Computed values

According to transition-state theory on optB88-vdW//r²SCAN+rVV10 (no better than guessing on published processes), the initial uptake of (cyclopentadienyl)tris(dimethylamido)hafnium with no inhibitor on bare Cu(111) versus dried amorphous SiO2, with strained, exposed Si and 1.4 free OH per nm² (precursor at 10 Pa) (remark: r2SCAN+rVV10 missed its lab check on sticking probabilities; first steps on ideal surfaces, not a film's selectivity; one patch of a glass that a learned potential made; the slab has a lower form; this approach missed its lab check on selectivity; uptake on Cu(111) may be too high; uptake on dried SiO2 may be too high) has a log10 of the uptake rate on Cu(111) over that on dried SiO2 (150 °C) of -0.1, a log10 of the uptake rate on Cu(111) over that on dried SiO2 (250 °C) of -0.8 and a log10 of the uptake rate on Cu(111) over that on dried SiO2 (350 °C) of -1.6.